RPBE run on C diffusion along the Σ13 (431)[-111] symmetric tilt grain boundary in fcc Cu (remark: the same calculation in r2SCAN missed its lab check) finished: segregation energy from its most stable site in bulk Cu (negative if bound) = -0.61 eV
dielectric-dependent r²SCAN hybrid on r²SCAN geometries run on germanium (Fd-3m), Pd dopant on the Ge lattice site at the Shockley partial with 30° between its line and Burgers vector, Burgers vector 1/6⟨112⟩, line along ⟨110⟩, glide plane (111), core structure: glide set, with its core atoms paired along the line, one defect per 16.1 Å of line (remark: the same calculation in r2SCAN missed its lab check in Si; an electronic state is unsure) finished: binding energy to the dislocation (positive if they attract, Fermi level at mid-gap, charge -1 at the core and 0 in the bulk) = 1.10 eV
r2SCAN run on zinc-blende InP (F-43m), O on P's site next to Sn on In's site, charge 0, C3v symmetry, local vibrational mode: the highest of 2, 2-fold degenerate finished: isotope shift of the harmonic wavenumber (¹⁸O in place of ¹⁶O at the defect's O) = -21.7 cm-1
HSE06 run on alpha-aluminum oxide, pair made of magnesium incorporated on the aluminum sublattice and calcium incorporated on the aluminum sublattice (Mg_Al–Ca_Al), charge -1, spin 1/2, about C1 symmetry, nucleus: Mg with 6 O at 1.91 to 2.21 Å, part of the defect, 1.99 Å from the atom with the most spin (remark: the isotropic part lacks core polarization) finished: principal ²⁵Mg hyperfine value (smallest in size) = 3.30 MHz, principal ²⁵Mg hyperfine value (middle in size) = 3.55 MHz, principal ²⁵Mg hyperfine value (largest in size) = 3.88 MHz